Computed values

Crystal & Symmetry & Case & Functional & Result \\
\hline
Ta4W2Mo3 & P-3m1 & (10-10) surface, 3.9 Å film & r2SCAN meta-GGA & density of states within about 0.2 eV of the Fermi level 1.082 states/eV per atom \\
Ta$_{5}$WMo$_{4}$ & P4/mmm & - & r²SCAN+D3(BJ) & density of states within about 0.2 eV of the Fermi level 0.675 states/eV per atom \\
PdNiF$_{2}$ & R$\bar{3}$m & - & r²SCAN-L & density of states within about 0.2 eV of the Fermi level 0.778 states/eV per atom; mean Fermi velocity 1.885 10⁵ m/s; spin polarisation near the Fermi level -14.16 %; largest spin moment on one atom 1.508 μB \\
Cr$_{2}$PdTe$_{6}$ & P$\bar{3}$1m & two-dimensional (2D) nanosheet, 2 monolayers & HSE06 hybrid DFT & density of states within about 0.2 eV of the Fermi level 0.283 states/eV per atom; spin polarisation near the Fermi level 5.92 %; largest spin moment on one atom 3.258 μB \\